At the r²SCAN+rVV10 level, USbTe (space group P4/nmm, tetragonal) shows a ΔEf of -0.92 eV per atom.
At the r²SCAN level, the (010) surface of SrSbF5 (space group Pbcm) (ending in 2 F over Sb, from the bulk band edges) shows an electron affinity χ of 2.04 eV.
According to r²SCAN, the (10-10) surface of ZnMnS2 (space group P3m1) (ending in ZnS over MnS, from the bulk band edges) has a VBM depth below vacuum of 6.04 eV.
According to HSE06, O_F in IrF3 (space group R-3c, rhombohedral) has an acceptor ionization energy (0/−) of 2.42 eV and a charge-state transition level (0/−) under the CBM of 0.81 eV.
At the HSE06 level, a random alloy of LaTi0.125Y0.875O3 (space group Pnma) shows a calculated band gap of 2.81 eV.
At the r²SCAN level, a (1 1 0) slab of antiperovskite Co4N (half a layer of Co2N termination above 2 Co) shows a mean in-plane tensile surface stress of 1.6 N/m.
According to r²SCAN+rVV10 with HSE06 band edges, H_i in Ag2CdSiSe4 (space group I-42m, tetragonal) (in the growth that favours it most) has a formation energy (EF = Eg/2) of 1.46 eV.
According to r²SCAN, neutral V_P in GdPtP (space group P-6m2, hexagonal) (P-rich) has a ΔEf of 3.48 eV.
According to r²SCAN, electron self-trapping in MgP2 (space group P43212, tetragonal) (remark: no self-trapped carrier was found) has an energy gain upon self-trapping of 0.00 eV.
According to r²SCAN+U, a (11-23) slab of MnSnO3 (space group R3c, rhombohedral) (Sn termination above O and, on the other side, Mn termination above O) has an averaged surface energy E_surf of 1.18 J/m2 and a mean surface stress (fxx + fyy)/2 (tension positive) of 2.1 N/m.
At the r²SCAN level, the (100) surface of CeGa6 (space group P4/nbm) (ending in 2 Ga over 2 Ga) shows an E_vac − EF of 4.20 eV.
According to r²SCAN+rVV10 with HSE06 band edges, Te on Sb's site in YSbSe3 (space group P21/m) (in the growth that favours it most) has a formation energy (EF = Eg/2) of 0.99 eV.